Calculated properties

According to DD-PBE0 on HSE06 geometries, substitutional mercury (Hg_Ge) in diamond-cubic Ge (Fd-3m) (at the experimental lattice constants, -1 charge state, spin-1/2, near-Cs symmetry) (remark: probably depends on the cell's size; sensitive to the k-mesh) has a net spin on all the Ge atoms of 0.92 electrons and a net spin on all the Hg atoms of 0.08 electrons.